Crystal; Space group; Theory; Remark; Mixing enthalpy with respect to I4̄ Si₅CGe₄ and I4̄ Sn₅CGe₄ [meV atom⁻¹]
Sn₄SiCGe₄; P1; HSE06; doubtful: it includes the strain energy of another functional's geometry; 5.099
SnSi₄CGe₄; P1; HSE06; doubtful: it includes the strain energy of another functional's geometry; 10.00